Calculated properties

## cyclo[C(CHC)CCCHCH] on O-covered Ru(10-15), θ(O) = 8.9 nm⁻², 1.35 nm² cell
rev-vdW-DF2 results
remark: the layer rearranges into a higher form than its reference, and a lower one may exist; the search may have missed a lower arrangement of the layer
total net Bader charge summed over the adsorbate atoms: -1.09 e
change in surface work function after adsorption: -0.54 eV
highest-frequency harmonic mode of the adsorbate: 3120 cm-1

## SiCl4 adsorbed on Si-terminated Mo3Si(110) precovered with 3.7 PF3 per nm², 1.35 nm² cell
rev-vdW-DF2 results
total net Bader charge summed over the adsorbate atoms: 0.01 e
change in surface work function after adsorption: -0.12 eV
highest-frequency harmonic mode of the adsorbate: 594 cm-1

## Al(C2H5)3 adsorbed on Al-terminated θ-CuAl2(001) precovered with 6.2 I per nm², 1.46 nm² cell
rev-vdW-DF2 results
total net Bader charge summed over the adsorbate atoms: -0.05 e
change in surface work function after adsorption: 0.19 eV
highest-frequency harmonic mode of the adsorbate: 2981 cm-1

## HCO* on I-precovered Mo(110), 6.2 I nm⁻², 1.12 nm² cell
rev-vdW-DF2 results
total net Bader charge summed over the adsorbate atoms: -1.20 e
change in surface work function after adsorption: 0.01 eV
highest-frequency harmonic mode of the adsorbate: 2932 cm-1

## adsorbed Cl atom on Si-terminated tetragonal MoSi2(112) in the presence of preadsorbed F (14.5 atoms nm⁻²), 1.24 nm² cell
rev-vdW-DF2 results
remark: the surface itself rearranges; the layer rearranges into a higher form than its reference, and a lower one may exist; the layer has a lower arrangement that the search missed; may include a further rebuilding of the surface
total net Bader charge summed over the adsorbate atoms: -0.65 e
change in surface work function after adsorption: -0.28 eV
highest-frequency harmonic mode of the adsorbate: 353 cm-1

## SiH2I2 on Si-terminated CoSi2(111) with 6.3 I atoms per nm² preadsorbed, 1.12 nm² cell
rev-vdW-DF2 results
remark: the layer has a lower arrangement that the search missed
total net Bader charge summed over the adsorbate atoms: -0.03 e
change in surface work function after adsorption: 0.16 eV
highest-frequency harmonic mode of the adsorbate: 2176 cm-1

## cyclo[CCCH2CHCHCHCHCH]* on Rh(100)
rev-vdW-DF2 results
total net Bader charge summed over the adsorbate atoms: -0.46 e
ΔΦ_ads at an area of 1.16 nm² per adsorbate: -0.87 eV
highest-frequency harmonic mode of the adsorbate: 3037 cm-1

## Ti(CH3NCH2)(N(CH3)2)2Cp adsorbed on Si/Ti-terminated C54-TiSi2(131) (axes a < b < c)
rev-vdW-DF2 results
remark: a bond is so stretched that an adsorbate may be little more than its pieces
total net Bader charge summed over the adsorbate atoms: -1.13 e
ΔΦ_ads at an area of 1.84 nm² per adsorbate: -0.63 eV
highest-frequency harmonic mode of the adsorbate: 3157 cm-1

## Al(Me-amd)(CH3) adsorbed on Al/Ru-terminated RuAl(110), Me-amd: N,N'-dimethylacetamidinate
rev-vdW-DF2 results
total net Bader charge summed over the adsorbate atoms: 0.60 e
ΔΦ_ads at an area of 1.01 nm² per adsorbate: -1.06 eV
highest-frequency harmonic mode of the adsorbate: 3051 cm-1

## SiH3Cl adsorbed on Si-terminated MnP-type RhSi(011) (axes b < a < c) precovered with 15.2 F per nm², 1.58 nm² cell
rev-vdW-DF2 results
remark: the surface itself rearranges; the layer rearranges into a lower form than its reference; an adsorbed state may be short-lived; the layer has a lower arrangement that the search missed; may include a further rebuilding of the surface; the layer is metastable
total net Bader charge summed over the adsorbate atoms: 0.03 e
change in surface work function after adsorption: -0.19 eV
highest-frequency harmonic mode of the adsorbate: 2204 cm-1